Computed values

crystal; system; theory; remark; result
[Pt(NH3)(H2O)3]²⁺ + NH3 ⇌ [Pt(NH3)2(H2O)2]²⁺ + H2O in water; -; LC-ωPBE-D3(BJ)/SMD//B3LYP-D4 with no outer waters; "the same calculation in ωB97M-V/SMD missed its lab check; the method's mean absolute error on like measurements is 8.8 log units"; log10 of the complex formation constant at 25 °C 16.4
[Cu(H2O)4]⁺(aq) + CHN4⁻(aq) ⇌ [Cu(CHN4)(H2O)2](aq) + 2 H2O; ligand, in any protonation state: tetrazolate; DLPNO-CCSD(T)/CBS//B3LYP-D4 plus ωB97M-V/SMD solvation with no outer waters; "the same calculation in ωB97M-V/SMD missed its lab check; the method's mean absolute error on like measurements is 9.5 log units; a structure keeps a stray imaginary mode"; log10 of the complex formation constant at 25 °C 11.5
[Ru(H2O)6]²⁺ + NH2OH ⇌ [Ru(NH2OH)(H2O)5]²⁺ + H2O in water; ligand, in any protonation state: hydroxylamine; DLPNO-CCSD(T)/CBS//B3LYP-D4 plus ωB97M-V/SMD solvation with no outer waters; "the same calculation in ωB97M-V/SMD missed its lab check; the method's mean absolute error on like measurements is 9.5 log units"; log10 of the complex formation constant at 25 °C 10.0
solution-phase equilibrium C4H13N3 + [Co(H2O)6]²⁺ ⇌ [Co(C4H13N3)(H2O)3]²⁺ + 3 H2O (solvent: water); ligand, in any protonation state: diethylenetriamine; ωB97M-V/C-PCM//B3LYP-D4 with no outer waters; the same calculation in ωB97M-V/SMD missed its lab check; log10 of the complex formation constant at 25 °C 21.0
[Zn(H2O)6]²⁺ + NO3⁻ = [Zn(NO3)(H2O)5]⁺ + H2O (aqueous); ligand, in any protonation state: nitrate; DLPNO-CCSD(T)/CBS//B3LYP-D4 plus ωB97M-V/SMD solvation with no outer waters; "the same calculation in ωB97M-V/SMD missed its lab check; the method's mean absolute error on like measurements is 9.5 log units"; log10 of the complex formation constant at 25 °C 0.9
the aqueous equilibrium [Cd(H2O)7]²⁺ + C5H7O2⁻ ⇌ [Cd(C5H7O2)(H2O)4]⁺ + 3 H2O; ligand, in any protonation state: acetylacetonate; ωB97M-V/SMD//B3LYP-D4 with 12 explicit outer waters; "this method missed its lab check; the method's mean absolute error on like measurements is 1.8 log units"; "log10 of the complex formation constant at 25 °C 5.6; standard free energy of reaction (ΔG°_r, 25 °C) -32.0 kJ mol⁻¹"
[Ce(HO2)2(H2O)5]²⁺ + HO2⁻ = [Ce(HO2)3(H2O)4]⁺ + H2O (aqueous); ligand, in any protonation state: peroxide; LC-ωPBE-D3(BJ)/SMD//B3LYP-D4 with no outer waters; "the same calculation in ωB97M-V/SMD missed its lab check; the method's mean absolute error on like measurements is 8.8 log units"; log10 of the complex formation constant at 25 °C 19.0
conversion of aqueous [Cu(H2O)6]²⁺ to [Cu(C2H4N4)(OH)(H2O)3]⁺ with uptake of one C2H3N4⁻ and loss of 2 H2O; ligand, in any protonation state: 3-amino-1,2,4-triazole; PBE0-D3(BJ)/SMD//B3LYP-D4 with no outer waters; "the same calculation in ωB97M-V/SMD missed its lab check; the method's mean absolute error on like measurements is 8.8 log units"; log10 of the complex formation constant at 25 °C 18.1
solution-phase equilibrium NH3 + [Mn(NH3)(H2O)6]²⁺ ⇌ [Mn(NH3)2(H2O)4]²⁺ + 2 H2O (solvent: water); -; ωB97M-V/C-PCM//B3LYP-D4 with no outer waters; the same calculation in ωB97M-V/SMD missed its lab check; log10 of the complex formation constant at 25 °C 6.8
the aqueous equilibrium [Fe(NH3)4(H2O)2]²⁺ + NH3 ⇌ [Fe(NH3)5(H2O)]²⁺ + H2O; -; LC-ωPBE-D3(BJ)/SMD//B3LYP-D4 with no outer waters; "the same calculation in ωB97M-V/SMD missed its lab check; the method's mean absolute error on like measurements is 8.8 log units; a species may have a lower form"; log10 of the complex formation constant at 25 °C 2.7
[In(H2O)6]³⁺ + HO2⁻ ⇌ [In(HO2)(H2O)5]²⁺ + H2O in water; ligand, in any protonation state: peroxide; DLPNO-CCSD(T)/CBS//B3LYP-D4 plus ωB97M-V/SMD solvation with no outer waters; "the same calculation in ωB97M-V/SMD missed its lab check; the method's mean absolute error on like measurements is 9.5 log units"; log10 of the complex formation constant at 25 °C 19.0
formation of [Ga(CH4N2S)(H2O)5]³⁺ from [Ga(H2O)6]³⁺ and CH4N2S in water with loss of H2O; ligand, in any protonation state: thiourea; ωB97M-V/C-PCM//B3LYP-D4 with no outer waters; the same calculation in ωB97M-V/SMD missed its lab check; log10 of the complex formation constant at 25 °C 0.8
conversion of aqueous [Ni(H2O)6]²⁺ to [Ni(C5HF6O2)(H2O)4]⁺ with uptake of one C5HF6O2⁻ and loss of 2 H2O; ligand, in any protonation state: hexafluoroacetylacetonate; LC-ωPBE-D3(BJ)/SMD//B3LYP-D4 with no outer waters; "the same calculation in ωB97M-V/SMD missed its lab check; the method's mean absolute error on like measurements is 8.8 log units"; log10 of the complex formation constant at 25 °C 8.8
[Au(H2O)4]³⁺ + C2H3O2⁻ ⇌ [Au(C2H3O2)(H2O)3]²⁺ + H2O in water; ligand, in any protonation state: acetate; PBE0-D3(BJ)/SMD//B3LYP-D4 with 12 explicit outer waters; "the same calculation in ωB97M-V/SMD missed its lab check; the method's mean absolute error on like measurements is 2.2 log units"; log10 of the complex formation constant at 25 °C 5.3
[Fe(H2O)6]³⁺ + C2H3O2⁻ ⇌ [Fe(C2H3O2)(H2O)5]²⁺ + H2O in water; ligand, in any protonation state: acetate; LC-ωPBE-D3(BJ)/SMD//B3LYP-D4 with no outer waters; "the same calculation in ωB97M-V/SMD missed its lab check; the method's mean absolute error on like measurements is 8.8 log units"; log10 of the complex formation constant at 25 °C 15.8
the aqueous equilibrium [Bi(NH3)3(H2O)3]³⁺ + NH3 + H2O ⇌ [Bi(NH3)4(H2O)4]³⁺; -; ωB97M-V/SMD//B3LYP-D4 with no outer waters; "this method missed its lab check; the method's mean absolute error on like measurements is 8.1 log units"; "log10 of the complex formation constant at 25 °C 2.2; standard free energy of reaction (ΔG°_r, 25 °C) -12.7 kJ mol⁻¹"